Simulation summary

* KAsF6 [R-3m], (11-20) surface, 3.7 Å film: PBEsol electron affinity (EA) 3.49 eV
* montebrasite (LiHAlPO5), neutral Al vacancy (V_{Al}) (site 2 of 2), 36-atom host supercell: r2SCAN+rVV10 (remark: doubtful: differences from other cells or methods may come from unequal k-meshes, smearings or other settings) highest spin moment of any atom 0.411 μB
* Sc3IrO6 [R-3], neutral Sc vacancy (V_{Sc}), supercell size: 40 atoms, reference: pure elements: r2SCAN (remark: doubtful: two programs disagree under PBEsol) E_form 8.90 eV
* PbSnS2 [R-3m], Ga incorporated on the Sn sublattice (Ga_{Sn}), 1-in-8 replacement: r2SCAN cell length a 4.143 Å, c 40.68 Å, average nearest-neighbor distance at the 6-coordinate dopant site 2.900 Å, relative change in volume per atom -1.601 %